DFT results

| crystal | space group | theory | result |
|---|---|---|---|
| Cd₃Sc₂Ge₃O₁₂ garnet | - | HSE06 hybrid DFT | theoretical bandgap energy 4.18 eV |
| Ba₂B₂O₅ | P2₁/c, No. 14 | r2SCAN meta-GGA | effective mass of electrons at an angle of 5° to the normal of the ab plane 0.53 m₀; b-axis electron effective mass 0.59 m₀; effective electron mass at 5° to the a direction 0.66 m₀ |